First-principles data

- calcium gold antimonide CaAu4Sb2 (space group R-3m): optB88-vdW lowest Γ-point phonon frequency excluding acoustic modes (imaginary reported as negative) -43.57 cm-1
- A15 V3Sb: r²SCAN lowest Γ-point phonon frequency excluding acoustic modes (imaginary reported as negative) 108.7 cm-1
- Sc4AsSb2Bi (space group P2/m), -3.6% biaxial strain parallel to (001): PBEsol lowest Γ-point phonon frequency excluding acoustic modes (imaginary reported as negative) 59.43 cm-1
- InAl2P2As (space group I-4m2): PBEsol lowest Γ-point phonon frequency excluding acoustic modes (imaginary reported as negative) 77.34 cm-1, mean high-frequency relative permittivity 9.573, directionally averaged long-wavelength refractive index 3.094
- In5As4Sb (space group R3m), 2 GPa: PBEsol lowest Γ-point phonon frequency excluding acoustic modes (imaginary reported as negative) 24.94 cm-1
- HgZn3S2Se2 (space group Pm), uniaxially strained by +2% along [100]: PBEsol lowest Γ-point phonon frequency excluding acoustic modes (imaginary reported as negative) 32.70 cm-1
- strontium hafnium fluoride SrHfF6 (space group R-3m): r2SCAN+D3(BJ)-ATM lowest Γ-point phonon frequency excluding acoustic modes (imaginary reported as negative) -72.88 cm-1, mean high-frequency relative permittivity 2.305, directionally averaged long-wavelength refractive index 1.518, signed birefringence (n_ε − n_ω) 0.027
- Mg-Cu-In compound MgCu4In (space group F-43m): r²SCAN lowest Γ-point phonon frequency excluding acoustic modes (imaginary reported as negative) 96.72 cm-1
- Zn4SSeTe2 (space group Cm), +3% strain along [010], no Poisson relaxation: Stillinger-Weber (force field) lowest Γ-point phonon frequency excluding acoustic modes (imaginary reported as negative) 78.75 cm-1
- cesium rubidium gold phosphide Cs3RbAu2P2 (space group Pm), +3% (001) biaxial strain, out-of-plane dimension fixed: r²SCAN lowest Γ-point phonon frequency excluding acoustic modes (imaginary reported as negative) 21.76 cm-1
- TaNb2Al (space group P4/mmm): PET-OMAD-S (machine-learned potential) lowest Γ-point phonon frequency excluding acoustic modes (imaginary reported as negative) 145.5 cm-1
- Y2SiS (space group R-3m): HSEsol lowest Γ-point phonon frequency excluding acoustic modes (imaginary reported as negative) 138.2 cm-1
- BaRuAsO6 (space group P312): r²SCAN (remark: not the ground state) lowest Γ-point phonon frequency excluding acoustic modes (imaginary reported as negative) 93.62 cm-1
- Cu-In-Sn compound Cu10InSn (space group C2/m), -0.8% biaxial strain parallel to (010): r²SCAN lowest Γ-point phonon frequency excluding acoustic modes (imaginary reported as negative) 44.95 cm-1
- Ca3La3AlGa2Si3 (space group C2): r²SCAN lowest Γ-point phonon frequency excluding acoustic modes (imaginary reported as negative) 91.77 cm-1
- WPd3 (space group I4/mmm), +2% uniaxial strain along [110]: PBEsol lowest Γ-point phonon frequency excluding acoustic modes (imaginary reported as negative) 111.5 cm-1
- thallium barium tin telluride Tl2BaSn2Te4 (space group C2/m): r²SCAN lowest Γ-point phonon frequency excluding acoustic modes (imaginary reported as negative) 18.67 cm-1
- Fe-Co-In compound FeCo2In4 (space group I4/mmm): PBEsol (remark: doubtful) lowest Γ-point phonon frequency excluding acoustic modes (imaginary reported as negative) 48.13 cm-1
- Ga4Al3NSb6 (space group R3m): r²SCAN lowest Γ-point phonon frequency excluding acoustic modes (imaginary reported as negative) -187.0 cm-1
- barium manganese tungsten oxide BaMnWO6 (space group P312), +2% strain along [11-20], no Poisson relaxation: PBEsol lowest Γ-point phonon frequency excluding acoustic modes (imaginary reported as negative) 64.77 cm-1
- inverse spinel magnesium indium oxide (space group Imma): r²SCAN lowest Γ-point phonon frequency excluding acoustic modes (imaginary reported as negative) 111.1 cm-1, average lattice thermal conductivity at room temperature 18.95 W m⁻¹ K⁻¹, average κ_L at room temperature (isotopically pure) 19.02 W m⁻¹ K⁻¹
- magnesium strontium zinc nitride MgSrZnN2 (space group I4mm): PBEsol lowest Γ-point phonon frequency excluding acoustic modes (imaginary reported as negative) -183.1 cm-1
- lithium iron titanium oxide LiFeTi2O6 (space group R3): r²SCAN (remark: not the ground state) lowest Γ-point phonon frequency excluding acoustic modes (imaginary reported as negative) 208.5 cm-1
- H2AlI5 (space group P1): r2SCAN+D3(BJ) lowest Γ-point phonon frequency excluding acoustic modes (imaginary reported as negative) 26.73 cm-1
- potassium copper oxide KCu3O2 (space group P2): MACE-MPA-0 (machine-learned potential) lowest Γ-point phonon frequency excluding acoustic modes (imaginary reported as negative) 48.32 cm-1
- InB4AsSb4 (space group R3m): PET-OMat-S (machine-learned potential) lowest Γ-point phonon frequency excluding acoustic modes (imaginary reported as negative) 24.82 cm-1
- Sr4Sc4In3Ga (space group I4mm), +2% uniaxial strain along [110], other dimensions held: r²SCAN lowest Γ-point phonon frequency excluding acoustic modes (imaginary reported as negative) 58.35 cm-1
- BaSr2Tl3S3Cl3 (space group Cm), +2% biaxial strain parallel to (001): PBEsol lowest Γ-point phonon frequency excluding acoustic modes (imaginary reported as negative) 41.93 cm-1, mean high-frequency relative permittivity 4.610, directionally averaged long-wavelength refractive index 2.147
- orthorhombic palladium monosilicide, -2.4% biaxial strain parallel to (100): HSE06 lowest Γ-point phonon frequency excluding acoustic modes (imaginary reported as negative) 96.73 cm-1
- sodium lithium tantalum oxide NaLi2Ta3O6 (space group Cm): PET-OMAD-S (machine-learned potential) lowest Γ-point phonon frequency excluding acoustic modes (imaginary reported as negative) 166.1 cm-1
- sodium magnesium phosphate (NaMgPO4) (space group I-4), 20 GPa: PBEsol lowest Γ-point phonon frequency excluding acoustic modes (imaginary reported as negative) 136.2 cm-1
- Mg2La2Ag3AuIn2 (space group C2), in the Mg2La2Ag3AuAl2 lattice: SevenNet-0 (machine-learned potential) lowest Γ-point phonon frequency excluding acoustic modes (imaginary reported as negative) 21.89 cm-1